Computed values

[r²SCAN] chalcopyrite CuAlSe2 [I-42d], (110) surface: ionization potential = 5.5 eV
[r²SCAN] (121)-oriented orthorhombic yttrium orthoaluminate surface: ionization potential = 6.7 eV
[r²SCAN] fluorite CdF2 [Fm-3m], (111) surface: ionization potential = 8.6 eV [observed: CdF2 (Fm-3m): ionisation energy = 11.7 eV (photoemission threshold, Ar-sputtered and annealed surface, UPS)]
[r²SCAN] (100)-oriented tetragonal MnO4Pr surface [I41/amd] (remark: 4f levels left out): ionization potential = 5.9 eV
[r²SCAN] chalcopyrite MgSiAs2 [I-42d], (110) surface: ionization potential = 5.5 eV
[r2SCAN+rVV10] (110)-oriented orthorhombic AgCd2GaS4 surface [Pmn21]: ionization potential = 6.1 eV
[r2SCAN+U] (131)-oriented monoclinic Fe5Li5Ni2O12 surface [P2/m]: ionization potential = 5.0 eV
[r2SCAN+rVV10] (0001)-oriented trigonal Sb3SeTe2 surface [P-3m1]: ionization potential = 4.5 eV
[r2SCAN+rVV10] SrZnAsF [P4/nmm], (102) surface: ionization potential = 3.6 eV
[r2SCAN+rVV10] euclase (AlBeHO5Si), (010) surface: ionization potential = 7.3 eV
[r²SCAN] (0001)-oriented rhombohedral Cu3K3P2 surface [R-3m]: ionization potential = 2.0 eV
[r2SCAN+rVV10] (11-20)-oriented rhombohedral B6BrK3O10 surface [R3m]: ionization potential = 5.7 eV
[r²SCAN] (110)-oriented tetragonal Mg3MoN4 surface [I-42m]: ionization potential = 5.8 eV
[r²SCAN] Ca3SbN [Pm-3m], (110) surface: ionization potential = 1.9 eV
[r²SCAN] (100)-oriented tetragonal BBaCuGdO5 surface [P4bm]: ionization potential = 5.7 eV
[r2SCAN+rVV10] SrInI3 [Cmcm], (010) surface: ionization potential = 5.8 eV